Formula  Symmetry  System  Functional  Remark  Result
IrAc6O12  R-3  temperature: 300  Boltzmann equation in r2SCAN  without scattering by spins  mean lattice thermal conductivity at 300 K by the Boltzmann equation in r2SCAN 3.39 W/(m K); lattice thermal conductivity in its worst direction at 300 K by the Boltzmann equation in r2SCAN 3.21 W/(m K); ratio of the best direction's lattice thermal conductivity to the worst's at 300 K by the Boltzmann equation in r2SCAN 1.17
BiIrSe  P213  temperature: 300  Boltzmann equation in r2SCAN  -  mean lattice thermal conductivity at 300 K by the Boltzmann equation in r2SCAN 11.82 W/(m K); lattice thermal conductivity in its worst direction at 300 K by the Boltzmann equation in r2SCAN 11.82 W/(m K); ratio of the best direction's lattice thermal conductivity to the worst's at 300 K by the Boltzmann equation in r2SCAN 1.00; mean width of the phonons, as a share of their frequency, at 300 K by the Boltzmann equation in r2SCAN 0.30 %; share of the lattice thermal conductivity that is tunnelling between modes at 300 K by the Boltzmann equation in r2SCAN 1.00 %